Calculations on a slab model of the tetragonal ZrO2 (101) surface (P42/nmc, free-standing, 6 cation layers) (indexed on a 3.6 × 3.6 × 5.2 Å cell, with 2 H2O taken up on each face, doped with 2 Al for Zr and 1 O vacancy per 45 Å² cell, dopants in the outermost cation layer) with one-shot HSE06 on r2SCAN+rVV10 orbitals and geometries (remark: the same calculation in r2SCAN+rVV10 missed its lab check; includes a lasting rearrangement of the host; the doped film is only metastable with the dopants in the middle) yield a segregation energy E_seg relative to the slab centre (negative = favourable) of -0.944 eV per Al.